| formula | space group | functional | remark | theoretical E_gap [eV] | experiment |
|---|---|---|---|---|---|
| MgAs2Br2 | R-3m | HSE06+D3 | - | 1.9 | - |
| RaIn4Se7 | Pc | hybrid DFT (HSE06) | - | 1.9 | - |
| K2InGaSn4 | Cc | hybrid DFT (HSE06) | - | 0.9 | - |
| SbAs3O6 | P21 | DFT (r2SCAN) | - | 4.2 | - |
| KNaAu2O4 | C2/m | hybrid DFT (HSE06) | - | 3.0 | - |
| ThMnSbN | P4/nmm | hybrid DFT (HSE06) | - | 1.1 | - |
| MoO3 | Amm2 | hybrid DFT (HSE06) | - | 2.7 | MoO3 (α, Pnma): band gap 3.1 eV |
| ZnGaAlGeN4 | I-4 | hybrid DFT (HSE06) | - | 3.5 | - |
| IrPS | Pmn21 | hybrid DFT (HSE06) | - | 2.1 | - |
| K8Al2O7 | P21/c | hybrid DFT (HSE06) | - | 3.8 | - |
| AgIrS2 | R-3m | hybrid DFT (HSE06) | - | 1.9 | - |
| CaP3NOF18 | P1 | hybrid DFT (HSE06) | - | 4.4 | - |
| Al6WO12 | R-3 | hybrid DFT (HSE06) | - | 4.2 | - |
| Zr2BeBN | R3m | DFT (PBEsol) | - | 0.0 | - |
| Li3Ti8Co3Ni6Sn8 | R3m | hybrid DFT (HSE06) | - | 0.6 | - |
| Mg6Ni3Mn2O12 | C2 | r2SCAN+U | - | 0.2 | - |
| NaInTe2 | I-42d | hybrid DFT (HSE06) | - | 2.1 | - |
| K2Ge2Se3 | C2/m | hybrid DFT (HSE06) | - | 0.9 | - |
| Rb6MnInO6 | P-1 | r2SCAN+U | - | 1.6 | - |
| K3V5O14 | P31m | hybrid DFT (HSE06) | - | 3.5 | - |
| Li2Pd4As | P4/mmm | DFT (r2SCAN) | - | 0.0 | - |
| GaGe2As | R3m | hybrid DFT (HSE06) | - | 0.9 | - |
| SnNb2Te4 | P21/c | hybrid DFT (HSE06) | - | 0.1 | - |
| Bi2Se3 | C2/m | HSE06+D3 | - | 0.8 | Bi2Se3 (phase not stated): band gap 0.3 eV (bulk, approximate) |
| CaPt2O5 | Cmcm | hybrid DFT (HSE06) | - | 2.9 | - |
| HgAs2 | P-3m1 | hybrid DFT (HSE06) | - | 1.0 | - |
| Cu2CdSiS4 | P-42m | hybrid DFT (HSE06) | - | 2.0 | Cu2CdSiS4 (orthorhombic, Pmn21): band gap 2.45 eV |
| BeB2C2 | Pmmn | hybrid DFT (HSE06) | - | 1.1 | - |
| La2W2O9 | I213 | hybrid DFT (HSE06) | - | 4.5 | - |
| Tb4Mn3GeO14 | R-3m | r2SCAN+rVV10 | 4f levels left out | 2.0 | - |
| Sn8Si4TeSe5S10 | P1 | G0W0 with spin-orbit coupling | - | 2.5 | - |
| Ta2W3Ge2Si8 | C2 | r2SCAN+rVV10 | - | 0.0 | - |